Calculated properties

1. I adsorbed on clean Rh(100), coverage 10.5 nm⁻², surface unit cell of 1.15 nm²: r2SCAN+rVV10 (remark: a rebuilt layer, which a real surface needn't reach; from a provisional projection; its electronic state is in doubt; r2SCAN+rVV10's magnetism here may be an artefact) average ICOHP of the I-Rh bonds for added I coordinated to 4 Rh -1.68 eV, ⟨ICOBI⟩(I–Rh), added I, CN_Rh = 4 0.27